{"compound": "Cr3AsN", "space_group": "I4/mcm", "method": "r2SCAN meta-GGA", "remark": "the magnetic order is undecided", "magnetic moment per atom [μB per atom]": 0.21}
{"compound": "O9P2Sr2V", "space_group": "Cc, No. 9", "method": "r2SCAN+U", "shear modulus G [GPa]": 57, "Young's modulus of elasticity [GPa]": 144}
{"compound": "C4Ti4W", "space_group": "I4/m, No. 87", "method": "r2SCAN meta-GGA", "magnetic moment per atom [μB per atom]": 0.00}
{"compound": "AsCdPSi", "space_group": "Cc, No. 9", "method": "r2SCAN meta-GGA", "average volume per atom [Å3/atom]": 22.5}
{"compound": "Ba2O6SrW", "space_group": "C2/m, No. 12", "method": "r2SCAN meta-GGA", "computed smallest direct band-gap energy E_g,dir [eV]": 3.46}
{"compound": "HfRh3Zr2", "space_group": "Immm, No. 71", "system": "(112) face", "method": "r2SCAN meta-GGA", "γ_surf [J m⁻²]": 1.88}
{"compound": "pyrochlore Y2Hf2O7", "space_group": "Fd-3m", "system": "(110) surface", "method": "r2SCAN meta-GGA", "γ_surf [J m⁻²]": 1.25}
{"compound": "Cu6SiZn", "space_group": "Fm-3m, No. 225", "system": "(110) face", "method": "r2SCAN meta-GGA", "γ_surf [J m⁻²]": 1.55}